Formula & Space group & experiment & Theory & Result \\
\hline
LiV₇O₁₆ & Pm & - & r²SCAN+U & theoretical density 3.77 g/cm³; decomposition energy ΔE_d (compound minus competing phases) 37 meV/atom; density of states at the Fermi energy 0.08 per eV per atom \\
NaNiSn & Pnma & - & OFR2 & theoretical density 5.84 g/cm³; density of states at the Fermi energy 0.42 per eV per atom \\
Pb₂Lu₂O₇ & Fd3̄m & - & r2SCAN meta-GGA & theoretical density 9.89 g/cm³; decomposition energy ΔE_d (compound minus competing phases) 53 meV/atom; atomization energy per atom 5.36 eV per atom \\
AuGaAl & F4̄3m & - & r2SCAN meta-GGA & theoretical density 8.90 g/cm³; decomposition energy ΔE_d (compound minus competing phases) 3 meV/atom; atomization energy per atom 3.64 eV per atom; density of states at the Fermi energy 0.28 per eV per atom \\
Ba2LaAlO5 & Fmmm & - & r²SCAN+rVV10 & theoretical density 6.14 g/cm³; decomposition energy ΔE_d (compound minus competing phases) 15 meV/atom; atomization energy per atom 6.27 eV per atom \\
As₂O₅ & P2₁/c & As2O5 (P212121): cohesive energy = 4.32 eV per atom; As2O5 (phase not stated): density = 4.32 g/cm³ (described as amorphous powder) & r²SCAN+rVV10 & theoretical density 4.89 g/cm³; decomposition energy ΔE_d (compound minus competing phases) 54 meV/atom; atomization energy per atom 4.12 eV per atom \\
Lu2TaSnC2 & P63/mmc & - & r2SCAN meta-GGA & theoretical density 11.36 g/cm³; decomposition energy ΔE_d (compound minus competing phases) -36 meV/atom; atomization energy per atom 6.62 eV per atom; density of states at the Fermi energy 0.18 per eV per atom \\
Lu2CrO6 & I-42m & - & r2SCAN meta-GGA & theoretical density 7.17 g/cm³; decomposition energy ΔE_d (compound minus competing phases) 4 meV/atom; atomization energy per atom 6.21 eV per atom \\